FeIn2S4 (I-42m) | r2SCAN+rVV10 | electric field gradient (EFG) Vzz at sulfur nuclei -8.58 ×10²¹ V/m² | (Vxx − Vyy)/Vzz at the S site 0.54 | S quadrupolar coupling magnitude 14.4 MHz | highest zero-field quadrupole resonance frequency of the S nuclei 7.55 MHz